At the HSEsol level, an Ir6Zn5Ge(010) slab in Cmmm (thickness t = 6.4 Å) shows a DOS near EF (about ±0.2 eV) of 0.344 states/eV per atom. At the HSE06 hybrid DFT level, a Mg3NiIn3Ge2(10-10) slab in P-62m (thickness t = 18.8 Å) shows a DOS near EF (about ±0.2 eV) of 0.245 states/eV per atom. At the DFT-LDA level, an ordered FeGe0.5Si0.5(110) slab in P4/mmm (thickness t = 3.9 Å) shows a DOS near EF (about ±0.2 eV) of 1.112 states/eV per atom, a spin polarisation near the Fermi level of -60.41 % and a maximum atom-resolved spin moment of 1.841 μB. According to HSEsol, a PtPd4Cu4(001) slab in I4/mmm (thickness t = 7.4 Å) (remark: doubtful) has a DOS near EF (about ±0.2 eV) of 0.324 states/eV per atom. According to DFT-LDA, a MgCuS2(11-20) slab in P3m1 (thickness t = 3.8 Å) has a DOS near EF (about ±0.2 eV) of 0.767 states/eV per atom. At the r2SCAN+SOC level, Ti3InAl2 in P4/mmm shows a DOS near EF (about ±0.2 eV) of 0.754 states/eV per atom. According to HSE12s, the (10-10) surface of PdNi5 in P-62m (15.1 Å film) has a DOS near EF (about ±0.2 eV) of 0.233 states/eV per atom, a spin polarisation near the Fermi level of -8.65 % and a maximum atom-resolved spin moment of 1.042 μB. According to HSE06 hybrid DFT, a V2Ir3Al(110) slab in P4/mmm (thickness t = 5.9 Å) has a DOS near EF (about ±0.2 eV) of 0.624 states/eV per atom. At the optB88-vdW level, Ga4AlN2P3 in R3m shows a DOS near EF (about ±0.2 eV) of 0.058 states/eV per atom. According to BEEF-vdW, Au5Cu in Amm2 has a DOS near EF (about ±0.2 eV) of 0.300 states/eV per atom. At the DFT (PBEsol) level, Hf2NbAg in P4/mmm shows a DOS near EF (about ±0.2 eV) of 0.956 states/eV per atom, a Fermi velocity averaged over the Fermi surface of 3.746 10⁵ m/s, a G_Hill of 30.09 GPa, an aggregate Young's modulus Y (VRH) of 83.74 GPa, a C11 of 152.5 GPa and a C12 of 143.8 GPa. At the HISS+SOC level, a LaPtAuSi2(100) slab in P4/nmm (thickness t = 12.9 Å) shows a DOS near EF (about ±0.2 eV) of 0.352 states/eV per atom. At the DFT (PBEsol) level, a Ti2In(010) slab in Cmcm (thickness t = 14.4 Å) shows a DOS near EF (about ±0.2 eV) of 1.278 states/eV per atom. According to DFT (PBEsol), a Nb2CN(100) slab in Imm2 (thickness t = 6.0 Å) has a DOS near EF (about ±0.2 eV) of 0.684 states/eV per atom. According to DFT-LDA, a Nb2C(10-10) slab in P-3m1 (thickness t = 10.8 Å) has a DOS near EF (about ±0.2 eV) of 0.717 states/eV per atom. According to DFT (PBEsol), a HfW2TiO8(100) slab in Imm2 (thickness t = 10.1 Å) has a DOS near EF (about ±0.2 eV) of 0.324 states/eV per atom.